Calculated properties

compound	symmetry	case	functional	theoretical E_g [eV]
monoclinic Ge₂SiN₄	Cc	strained +3.6% in shear between [100] and [010]	optB86b-vdW	2.24
NbSn₃S₈	-	free-standing 2D crystal, +1% in-plane biaxial strain	DFT (PBEsol)	0.00